Computed values

| Compound | Symmetry | Functional | O quadrupolar coupling constant CQ (absolute value) [MHz] | Highest nuclear quadrupole resonance frequency of oxygen [MHz] | Electric field gradient (EFG) Vzz at fluorine nuclei [×10²¹ V/m²] | (Vxx − Vyy)/Vzz at the F site |
|---|---|---|---|---|---|---|
| TlPO2F2 | Cmcm | r²SCAN+rVV10 | 4.57 | 1.36 | 17.3 | 0.03 |